When Tl3AsS3 in R3m (at 1.5 GPa) is calculated with DFT (PBE), the hole mass (harmonic mean over directions) is 0.434 m_e.

We ran DFT-LDA on cubic MgZnGa4O8 in F-43m, cubic and found that its hole mass (harmonic mean over directions) is 2.157 m_e.

When rhombohedral AlInPAs in R3m, rhombohedral ((11-20) in-plane biaxial strain of +1.6%, no out-of-plane cell relaxation) is calculated with DFT (PBE), the hole mass (harmonic mean over directions) is 0.151 m_e, the energy relative to the unstrained cell is 5.830 meV/atom and the mean in-plane stress, positive in tension is 2.284 GPa.

When rhombohedral Cd7S6Se in R3m, rhombohedral is calculated with PW91, the hole mass (harmonic mean over directions) is 0.390 m_e.

We ran r2SCAN meta-GGA on tetragonal ScAlN2 in P4/mmm, tetragonal and found that its hole mass (harmonic mean over directions) is 0.327 m_e.

When monoclinic ScIn2GaN4 in Cm, monoclinic (under 5 GPa pressure) is calculated with revTPSS (remark: doubtful), the hole mass (harmonic mean over directions) is 1.221 m_e.

We ran DFT (PBE) on rhombohedral Mn3SO6 in R3, rhombohedral (remark: doubtful) and found that its hole mass (harmonic mean over directions) is 4.031 m_e.

When BaSrTi2O6 in I4mm (-2% uniaxial strain along [100]) is calculated with DFT (PBE) (remark: doubtful), the hole mass (harmonic mean over directions) is 1.173 m_e.

We ran GLLB-SC on monoclinic Sn4S2SeTe in Pm, monoclinic (-0.5% (100) biaxial strain) and found that its hole mass (harmonic mean over directions) is 0.387 m_e.

We ran revTPSS on InGaAlP3 in P3m1 and found that its hole mass (harmonic mean over directions) is 0.265 m_e.

We ran PBE+D3(BJ) on rhombohedral RbLaS2 in R-3m, rhombohedral and found that its hole mass (harmonic mean over directions) is 0.704 m_e.

When orthorhombic BeCl2 in Ibam, orthorhombic (at the lattice parameters of BeBr2) is calculated with PBE+D3(BJ), the hole mass (harmonic mean over directions) is 3.599 m_e.

We ran WC on MgCdZnTe3 in P3m1 and found that its hole mass (harmonic mean over directions) is 0.231 m_e.

We ran DFT (PBEsol) on otavite (CdCO3) in R-3c, rhombohedral ((10-10) in-plane biaxial strain of +1.5%, no out-of-plane cell relaxation) (remark: doubtful) and found that its hole mass (harmonic mean over directions) is 1.727 m_e.

When cubic perovskite YAlO3 in Pm-3m, cubic is calculated with DFT (PBE), the hole mass (harmonic mean over directions) is 0.731 m_e, the shear modulus (Hill average) is 136.9 GPa, the Young's modulus (Hill average) is 334.2 GPa, the elastic constant C11 is 365.4 GPa and the elastic constant C12 is 117.0 GPa.

When chalcopyrite ZnGeP2 in I-42d is calculated with DFT (PBE), the hole mass (harmonic mean over directions) is 0.194 m_e. As measured, it has a hole mass of 0.5 m_e (chalcopyrite).